First-principles data

Calculations on Hg₄ZnS₅ (space group I4̄m2, no. 119) (+1% uniaxial deformation along [100], cell otherwise fixed) with PET-OMAD-S (machine-learned potential) (remark: without LO-TO splitting) yield an ω_max(Γ) of 277 cm⁻¹.